Simulation summary

With r²SCAN, we obtain for ZrTiPt [P4/nmm] a calculated VBM–CBM gap of 0.0 eV.
With Stillinger-Weber (force field), we obtain for CdZn3Se3Te [P3m1] (uniaxial ε_[11-20] = +1.5%, ε⊥ = 0) a lowest q = 0 optical phonon frequency ν_opt (minus sign if imaginary) of 44.36 cm^-1.
With r²SCAN, we obtain for Ti2CuAl5 [P4/mmm] a V/N of 15 Å3/atom.
Calculations on HfSnO4 [Cmmm] with MACE-MPA-0 (machine-learned potential) yield a formation energy per atom of -2.7 eV per atom.
With optB86b-vdW, we obtain for Ba3NbSn2O9 [P-3m1] an electronic DOS in a window of about ±0.4 eV centered on the Fermi energy of 0.217 states/eV per atom.
With HSE, we obtain for CaMg5As4 [P-3m1] a lowest q = 0 optical phonon frequency ν_opt (minus sign if imaginary) of 62.00 cm^-1.
With GGA-PBEsol, we obtain for LiCd2GaSe4 [I-4] a lowest q = 0 optical phonon frequency ν_opt (minus sign if imaginary) of 47.93 cm^-1.
Calculations on SnZnS2 [P-3m1] with AM05 yield a V/N of 20 Å3/atom.